Calculated properties

gaseous ScOF, name: fluorooxoscandium by ωB97M-V without VV10//ωB97X-D3(BJ) (remark: not checked against measurements) -> mean static electronic polarizability 4.41 Å³
gaseous Se(OEt)2, name: diethoxoselenium by ωB97M-V without VV10//ωB97X-D3(BJ) (remark: not checked against measurements) -> mean static electronic polarizability 13.4 Å³
gaseous SnH2Cl, name: chlorodihydridotin by ωB97M-V without VV10//ωB97X-D3(BJ) (remark: not checked against measurements) -> mean static electronic polarizability 8.64 Å³
gaseous HBr, name: hydrogen bromide by ωB97M-V without VV10//ωB97X-D3(BJ) (remark: not checked against measurements) -> mean static electronic polarizability 3.60 Å³
gaseous TiCpCl3, name: trichloro(cyclopentadienyl)titanium by ωB97M-V without VV10//ωB97X-D3(BJ) (remark: not checked against measurements) -> mean static electronic polarizability 19.3 Å³
gaseous Zr(NMe2)2(OH), name: bis(dimethylamido)(hydroxo)zirconium by ωB97M-V without VV10//ωB97X-D3(BJ) (remark: not checked against measurements) -> mean static electronic polarizability 19.8 Å³
gaseous SnClBr3, name: tribromochlorotin by ωB97M-V without VV10//ωB97X-D3(BJ) (remark: not checked against measurements) -> mean static electronic polarizability 17.5 Å³
gaseous ZnMe(iPr), name: isopropyl(methyl)zinc by ωB97M-V without VV10//ωB97X-D3(BJ) (remark: not checked against measurements) -> mean static electronic polarizability 11.7 Å³
gaseous Mo(vinyl)F5, name: pentafluoro(vinyl)molybdenum by ωB97M-V without VV10//ωB97X-D3(BJ) (remark: not checked against measurements) -> mean static electronic polarizability 11.1 Å³
gaseous TiCp(NMe2), name: (cyclopentadienyl)(dimethylamido)titanium by ωB97M-V without VV10//ωB97X-D3(BJ) (remark: not checked against measurements) -> mean static electronic polarizability 18.8 Å³
gaseous MoF2Cl, name: chlorodifluoromolybdenum by ωB97M-V without VV10//ωB97X-D3(BJ) (remark: not checked against measurements) -> mean static electronic polarizability 7.60 Å³
gaseous Ni(CO)3, name: tricarbonylnickel by ωB97M-V without VV10//ωB97X-D3(BJ) (remark: not checked against measurements) -> mean static electronic polarizability 11.0 Å³
gaseous Mo(NMe2)4, name: tetrakis(dimethylamido)molybdenum by ωB97M-V without VV10//ωB97X-D3(BJ) (remark: not checked against measurements) -> mean static electronic polarizability 28.5 Å³
gaseous ZrCl2(OtBu), name: (tert-butoxo)dichlorozirconium by ωB97M-V without VV10//ωB97X-D3(BJ) (remark: not checked against measurements) -> mean static electronic polarizability 19.2 Å³
gaseous SiHClI2, name: chlorodiiodosilane by ωB97M-V without VV10//ωB97X-D3(BJ) (remark: not checked against measurements) -> mean static electronic polarizability 16.1 Å³
gaseous Mo(CO)2(PMe3), name: dicarbonyl(trimethylphosphine)molybdenum by ωB97M-V without VV10//ωB97X-D3(BJ) (remark: not checked against measurements) -> mean static electronic polarizability 20.4 Å³